First-principles data

r2SCAN+rVV10 predicts that C9H14GdN3O10 (P-1, #2) has a valence-band effective DOS at room temperature of 7.2e+20 cm^-3, a separation of the two highest valence bands in the VBM spin channel of 0.00 eV and an absolute VBM↑–VBM↓ separation of 0.02 eV. r2SCAN+rVV10 predicts that the cesium yttrium neptunium selenide Cs3YNp2Se6 (C2/m, #12) has a valence-band effective DOS at room temperature of 3e+19 cm^-3, a separation of the two highest valence bands in the VBM spin channel of 0.09 eV and an absolute VBM↑–VBM↓ separation of 1.59 eV. r2SCAN+U predicts that the cesium aluminum vanadium fluoride CsAlVF6 (Imma, #74) has a valence-band effective DOS at room temperature of 5.1e+20 cm^-3 and a separation of the two highest valence bands in the VBM spin channel of 0.16 eV. r2SCAN+U predicts that manganese(III) oxide (Pbca, #61) has a valence-band effective DOS at room temperature of 1.1e+20 cm^-3, a separation of the two highest valence bands in the VBM spin channel of 0.00 eV and an absolute VBM↑–VBM↓ separation of 2.40 eV. r2SCAN+rVV10 predicts that the rubidium plutonium zirconium selenide Rb2Pu2ZrSe6 (C2/m, #12) has a valence-band effective DOS at room temperature of 1.8e+19 cm^-3, a separation of the two highest valence bands in the VBM spin channel of 0.16 eV and an absolute VBM↑–VBM↓ separation of 1.28 eV. r2SCAN+U predicts that Co6F11O (Cm, #8) has a valence-band effective DOS at room temperature of 1.3e+21 cm^-3, a separation of the two highest valence bands in the VBM spin channel of 0.04 eV and an absolute VBM↑–VBM↓ separation of 0.07 eV. r²SCAN predicts that NaAgPuS3 (P21/m) has a valence-band effective DOS at room temperature of 5.1e+19 cm^-3, a separation of the two highest valence bands in the VBM spin channel of 0.00 eV and an absolute VBM↑–VBM↓ separation of 0.28 eV. r2SCAN+rVV10 gives the cesium neptunium bromide CsNpBr6 (C2/c, #15) a valence-band effective DOS at room temperature of 2.5e+20 cm^-3, a separation of the two highest valence bands in the VBM spin channel of 0.00 eV and an absolute VBM↑–VBM↓ separation of 0.47 eV. r²SCAN gives InCm2SbO7 (Imma, #74) a valence-band effective DOS at room temperature of 2.8e+20 cm^-3, a separation of the two highest valence bands in the VBM spin channel of 0.00 eV and an absolute VBM↑–VBM↓ separation of 0.02 eV. r²SCAN gives the silver indium fluoride Ag5In2F12 (C2/m, #12) a valence-band effective DOS at room temperature of 1.1e+21 cm^-3, a separation of the two highest valence bands in the VBM spin channel of 0.05 eV and an absolute VBM↑–VBM↓ separation of 0.02 eV. r²SCAN predicts that Prussian blue analogue C6FeK2N6Ni has a valence-band effective DOS at room temperature of 1.5e+21 cm^-3, a separation of the two highest valence bands in the VBM spin channel of 0.00 eV and an absolute VBM↑–VBM↓ separation of 0.02 eV. r2SCAN+U gives Ba3FeF9 (Pnma) a valence-band effective DOS at room temperature of 2.2e+21 cm^-3, a separation of the two highest valence bands in the VBM spin channel of 0.00 eV and an absolute VBM↑–VBM↓ separation of 0.06 eV. r2SCAN+U gives EuCrF6 (Fm-3m) a valence-band effective DOS at room temperature of 3.5e+21 cm^-3, a separation of the two highest valence bands in the VBM spin channel of 0.00 eV and an absolute VBM↑–VBM↓ separation of 2.20 eV. r2SCAN+U gives Mn3NbNi2O24P6 (P1, #1) a valence-band effective DOS at room temperature of 8.8e+19 cm^-3, a separation of the two highest valence bands in the VBM spin channel of 0.28 eV and an absolute VBM↑–VBM↓ separation of 0.35 eV. r²SCAN predicts that the strontium plutonium oxide SrPuO4 (C2/m, #12) has a valence-band effective DOS at room temperature of 3.4e+19 cm^-3, a separation of the two highest valence bands in the VBM spin channel of 0.78 eV and an absolute VBM↑–VBM↓ separation of 0.89 eV. r2SCAN+rVV10 predicts that the rubidium cerium uranium sulfide Rb3CeU2S6 (C2/m, #12) has a valence-band effective DOS at room temperature of 3.3e+20 cm^-3, a separation of the two highest valence bands in the VBM spin channel of 0.00 eV and an absolute VBM↑–VBM↓ separation of 2.71 eV. r2SCAN+rVV10 predicts that C12H22Co5O14 (P-1, #2) has a valence-band effective DOS at room temperature of 8.1e+20 cm^-3, a separation of the two highest valence bands in the VBM spin channel of 0.01 eV and an absolute VBM↑–VBM↓ separation of 0.09 eV. r2SCAN+rVV10 gives CuC10N2H6I4Cl2 (P-1, #2) a valence-band effective DOS at room temperature of 4.7e+20 cm^-3, a separation of the two highest valence bands in the VBM spin channel of 0.10 eV and an absolute VBM↑–VBM↓ separation of 0.13 eV. r2SCAN+U+rVV10 predicts that the thallium manganese indium chloride Tl3MnIn3Cl8 (R-3m, #166) has a valence-band effective DOS at room temperature of 1.4e+19 cm^-3, a separation of the two highest valence bands in the VBM spin channel of 0.00 eV and an absolute VBM↑–VBM↓ separation of 0.13 eV. r2SCAN+U gives MnO6SbSr2 (I4/m, #87) a valence-band effective DOS at room temperature of 1.4e+19 cm^-3, a separation of the two highest valence bands in the VBM spin channel of 1.05 eV and an absolute VBM↑–VBM↓ separation of 1.21 eV. r²SCAN predicts that the cadmium neptunium oxide CdNp4O12 (P-1, #2) has a valence-band effective DOS at room temperature of 6.5e+20 cm^-3, a separation of the two highest valence bands in the VBM spin channel of 0.01 eV and an absolute VBM↑–VBM↓ separation of 0.84 eV. r²SCAN gives AgCuInCl6 (C2) a valence-band effective DOS at room temperature of 2.2e+19 cm^-3, a separation of the two highest valence bands in the VBM spin channel of 0.56 eV and an absolute VBM↑–VBM↓ separation of 0.24 eV. r²SCAN predicts that the radium cerium manganese sulfide RaCe2MnS5 (I4/mcm, #140) has a valence-band effective DOS at room temperature of 7e+20 cm^-3, a separation of the two highest valence bands in the VBM spin channel of 0.00 eV and an absolute VBM↑–VBM↓ separation of 0.85 eV. r²SCAN gives EuReH9 (Cmcm) a valence-band effective DOS at room temperature of 8.1e+20 cm^-3 and a separation of the two highest valence bands in the VBM spin channel of 0.00 eV.